* LaPdIn2 intermetallic [#63]: r²SCAN density 8.26 g/cm³, energy above competing phases -2 meV/atom, cohesive energy 3.98 eV/atom, states at Fermi level 0.77 per eV per atom